[GGA-PBEsol] hexagonal Sc₃RuGa₃Ge₂ (space group P6̄2m, No. 189): density of states within about 0.2 eV of the Fermi level = 0.299 states/eV per atom, shear modulus (Hill average) = 67.23 GPa, Young's modulus (Hill average) = 167.7 GPa, elastic constant C11 = 180.2 GPa, elastic constant C12 = 57.58 GPa, elastic constant C13 = 82.28 GPa
[r2SCAN+rVV10] trigonal CrGa₂S₄ (space group P3̄m1, No. 164), +1.5% biaxial strain parallel to (0001), zero out-of-plane strain: density of states within about 0.2 eV of the Fermi level = 0.529 states/eV per atom, spin polarisation near the Fermi level = 76.33 %, largest spin moment on one atom = 3.525 μB, energy relative to the unstrained cell = 3.847 meV/atom, mean in-plane stress, positive in tension = 1.929 GPa
[r2SCAN meta-GGA] orthorhombic HfMo₃C₄ (space group Cmmm, No. 65), at the lattice parameters of HfTa₃C₄: density of states within about 0.2 eV of the Fermi level = 0.567 states/eV per atom
[BEEF-vdW] Nb2RuNi (space group P4/mmm), on the lattice of W2RuNi: density of states within about 0.2 eV of the Fermi level = 0.849 states/eV per atom, mean Fermi velocity = 5.252 10⁵ m/s, largest spin moment on one atom = 0.000 μB
[DFT-LDA] monoclinic FeRu₃ (space group C2/m, No. 12) (remark: not the ground state): density of states within about 0.2 eV of the Fermi level = 1.320 states/eV per atom, mean Fermi velocity = 3.782 10⁵ m/s, spin polarisation near the Fermi level = -11.53 %, largest spin moment on one atom = 1.688 μB
[GGA-PBEsol] tetragonal WVIr₂ (space group P4/mmm, No. 123): density of states within about 0.2 eV of the Fermi level = 0.827 states/eV per atom, mean Fermi velocity = 4.645 10⁵ m/s, shear modulus (Hill average) = 166.2 GPa, Young's modulus (Hill average) = 426.4 GPa, elastic constant C11 = 640.5 GPa, elastic constant C12 = 102.1 GPa
[TM] ZrRhAuZn (space group I-4m2) (remark: doubtful: the average over energy may be far from the value at the Fermi level itself, and can even change the other way): density of states within about 0.2 eV of the Fermi level = 0.617 states/eV per atom
[MS1] trigonal Pd₃In₂ (space group P3̄m1, No. 164): density of states within about 0.2 eV of the Fermi level = 0.472 states/eV per atom
[r2SCAN meta-GGA] monoclinic PtAlF₆ (space group C2/m, No. 12) (remark: doubtful: the average over energy may be far from the value at the Fermi level itself, and can even change the other way): density of states within about 0.2 eV of the Fermi level = 0.682 states/eV per atom
[rev-vdW-DF2] tetragonal SrAuIn₂Ge (space group I4mm, No. 107): density of states within about 0.2 eV of the Fermi level = 0.269 states/eV per atom
[GGA-PBEsol] monoclinic Pt₃PdSi₂ (space group Cm, No. 8): density of states within about 0.2 eV of the Fermi level = 0.472 states/eV per atom, Drude plasma energy (mean over directions) = 6.183 eV, resistivity times mean free path, ρλ (mean over directions) = 10.15 10⁻¹⁶ Ω m²
[GGA-PBEsol] Hf2Mo2C3N (space group Pmmm): density of states within about 0.2 eV of the Fermi level = 0.463 states/eV per atom, shear modulus (Hill average) = 180.6 GPa, Young's modulus (Hill average) = 446.4 GPa, Poisson's ratio (Hill average) = 0.236, longitudinal speed of sound in a polycrystal = 6.824 km/s, transverse speed of sound in a polycrystal = 4.013 km/s
[SG4] hexagonal BaMgCu (space group P6̄m2, No. 187): density of states within about 0.2 eV of the Fermi level = 0.653 states/eV per atom, mean Fermi velocity = 5.113 10⁵ m/s, Drude plasma energy (mean over directions) = 4.208 eV, Drude plasma energy (in the basal plane) = 4.567 eV, Drude plasma energy (along c) = 3.380 eV, resistivity times mean free path, ρλ (mean over directions) = 16.93 10⁻¹⁶ Ω m²
[DFT-LDA] monoclinic ZrHfSe₂Te₂ (space group P2/m, No. 10): density of states within about 0.2 eV of the Fermi level = 0.235 states/eV per atom
[r2SCAN meta-GGA] orthorhombic Nb₄Ni (space group Fmmm, No. 69): density of states within about 0.2 eV of the Fermi level = 0.980 states/eV per atom
[HSE06 hybrid DFT] cubic AuCu₄Sn (space group F4̄3m, No. 216): density of states within about 0.2 eV of the Fermi level = 0.306 states/eV per atom